CeO2 (space group I41/amd), (001) surface, 5.9 Å film
functional: PBEsol
electron affinity χ: 3.57 eV
measured: CeO2 (Fm-3m): electron affinity = 4 eV (from conduction band minimum versus vacuum)

AuAg (space group R-3m), (10-10) surface, 6.8 Å film
functional: revPBE
theoretical band-gap energy: 0.00 eV

SnGeO4 (space group Cmmm), (100) surface, 12.9 Å film
functional: TPSS
remark: doubtful: it includes the strain energy of another functional's geometry
γ_surf: 1.06 J m-2

NbMo (space group No. 65), (1 0 0) slab, t_film = 11.3 Å
functional: PBE
γ_surf: 3.08 J m-2

Sn2SiGe3 (space group No. 8)
functional: PBEsol
lowest zone-center optical phonon frequency (negative if imaginary): 57.43 cm⁻¹

ordered Sn0.75Ge0.25O2 (space group No. 71)
functional: PBE
theoretical largest gap near EF: 0.628 eV
theoretical E_LUMO − E_HOMO: 0.628 eV

TaW2N3 (space group No. 187), Vac(N)× defect (next to 6 W), pure-element reservoirs, 24-atom supercell
functional: MACE-MPA-0 (machine-learned potential)
defect formation energy: 1.22 eV

Ge2NCl (space group No. 31), sheet, 1-layer-thick film
functional: rev-vdW-DF2
electron affinity χ: 4.73 eV

cuprite-type Ag2O (space group Pn-3m), (111) surface, 8.0 Å film
functional: HSE06+D3(BJ)-ATM
theoretical direct band gap: 1.624 eV
measured: Ag2O (Pn-3m): band gap = 1.46 eV (p-type)

Mg5ZnO6 (space group P-6m2), neutral O vacancy (site 4 of 4), 36-atom cell
functional: r2SCAN
average outward breathing displacement of the defect's nearest neighbours: -0.083 Å
maximum change in position of a host atom: 0.210 Å

NaPb2LaTi4O12 (space group No. 111)
functional: MACE-MPA-0 (machine-learned potential)
formation enthalpy: -2.81 eV per atom

NbW2Mo2 (space group No. 69), (0 1 0) slab, t_film = 9.0 Å
functional: PBEsol
electronic density of states at the Fermi level N(EF): 0.779 states/eV per atom